With transition-state theory on r2SCAN+rVV10, we obtain for the reaction SnCl4(g) + H* → SnCl3* + HCl(g) (exchange with a surface group; the two bonds swap partners) at a surface Si atom on Si(110) surface covered with adsorbed hydrogen (slab model with a 1.25 nm² lateral cell) (remark: not checked against measurements) a log10 k_ads→TS (k in s⁻¹) at 800 °C of 4.9.
Calculations on the reaction Ni(EtCp)2* + H* → Ni(EtCp)* + EtCpH* on Ni-terminated δ-Ni2Si(100) (axes b < a < c) (EtCpH: 1-ethylcyclopentadiene) with optB88-vdW//rev-vdW-DF2 (remark: the same calculation in rev-vdW-DF2 missed its lab check; the path may rise further; only an estimate, as no saddle converged) yield an activation barrier with respect to the separately adsorbed reactants of 1.03 eV.
With DD-PBE0, we obtain for an interstitial H2O (molecular or as 2 OH) in a-In-Ga-Zn-O with In:Ga:Zn = 1:4:1 (at a site beside a void where it rests at charge 0 as two hydroxyls, with O bonded to Ga at 1.97 Å, In at 2.19 Å, and O bonded to Ga at 1.97 Å, Ga at 2.04 Å, Zn at 2.44 Å) (remark: a learned potential made the glass; not checked against measurements, and a related check on crystals missed; one site in one model; includes a lasting rearrangement of the glass) an E(2 OH) − E(intact molecule) of -0.24 eV.
With PW6B95-D3(BJ)//ωB97X-D3(BJ), we obtain for the vapor-phase oxidative addition (OA) step Rh(CH₂CHCH₂)(CO)₂ + HI → RhH(CH₂CHCH₂)I(CO)₂ (remark: the same calculation in ωB97M-V missed its lab check on activation energies; part of the path wasn't followed, so the barrier may be higher) an enthalpy barrier at 298 K with respect to the free reactants on the singlet potential energy surface of -1.4 kJ/mol.
With HISS, we obtain for P on Al's site in alpha-Al2O3 (R-3c) (net spin 1 μB at charge +1 and 0 μB at charge 0) (remark: one charge is never the lowest (negative U); such values missed their lab check) an energy released on relaxing charge state +1 from the equilibrium geometry of charge state 0 to its own of 1.82 eV, an electron–phonon coupling strength (Huang–Rhys factor) in charge state +1, from the geometry of charge state 0 of 25, a ħΩ (charge +1, +1/0 configuration coordinate) of 67 meV, an energy released on relaxing charge state 0 from the equilibrium geometry of charge state +1 to its own of 1.99 eV, an electron–phonon coupling strength (Huang–Rhys factor) in charge state 0, from the geometry of charge state +1 of 27 and a ħΩ (charge 0, +1/0 configuration coordinate) of 67 meV.
Calculations on an added nitrogen atom in amorphous Ti₃₇Al₂₇C₃₆ (mean over sampled cells, zero-point vibrations neglected) with r2SCAN meta-GGA (remark: not checked against measurements; for H in metallic glasses such barriers are mostly above the measured ones; a learned potential made the glass) yield a per-atom activation energy of the permeation coefficient with N₂ gas as the reference state of -0.61 eV.
With ωB97X-D3(BJ), we obtain for the transition state of the gas-phase silylation NbF5 + SiH4 → Nb(SiH3)F4 + HF (singlet path) an abs(ν_imag) of 513 1/cm, a length of the shorter additional bond between the reactants (Nb-H) of 2.12 Å, a Mayer bond order of the shorter additional Nb-H bond between the two reactants of 0.13, a length of the longer additional bond between the reactants (Nb-H) of 2.37 Å, a Mayer BO (Nb-H, longer additional reactant–reactant bond) of 0.17 and a sum of Hirshfeld charges on the atoms of the first reactant of -0.11 e.
Calculations on the elementary step CH₃C(CH)NCCH* → CH₃C(C)NCCH* + H* at the Co/Si-terminated (100) surface of CoSi with r2SCAN+rVV10//rev-vdW-DF2 (remark: the same calculation in rev-vdW-DF2 missed its lab check; the slab's lower magnetic state isn't used) yield a forward activation barrier from the adsorbed reactant of 1.26 eV.
With ωB97M-V//ωB97X-D3(BJ), we obtain for the gas-phase dissociation SiF3(Me-amd)⁻ → SiF3⁻ + Me-amd (Me-amd: N,N'-dimethylacetamidinato) (remark: not checked against measurements; the ion is at best metastable; a dipole-bound anion wouldn't show in this basis) a ΔE_diss(0 K) of 2.17 eV.
With r2SCAN meta-GGA, we obtain for one H trapped in an O vacancy in amorphous InGaZnO₄ (charge state -1, H bonded to Zn (1.69 Å) and In (1.83 Å), closest O 2.58 Å away from H) (remark: a learned potential made the glass; this method's wavenumbers just missed their lab check) a highest-frequency H vibrational mode (harmonic) of 1494 1/cm and a net charge on H by Bader partitioning of -0.46 e.
Calculations on a vacancy of W in amorphous Ni55W45 (mean over sites) with r2SCAN meta-GGA (remark: not checked against measurements; a learned potential made the glass; only 1 site gave a value; sites were chosen for an easy hop of the host's atom) yield a vacancy formation energy relative to bulk W of 1.84 eV.
Calculations on the reaction Ni* + BBr3(g) → [1 B in Ni's place, with 1 Br adsorbed]* + NiBr2(g) at a top Ni atom (originally bonded to 5 O) on bare (100) facet of NiO (periodic surface cell, 1.38 nm² in area) with rev-vdW-DF2//r2SCAN+rVV10 (remark: not checked against measurements) yield a conversion energy ΔE_conv of -1.22 eV.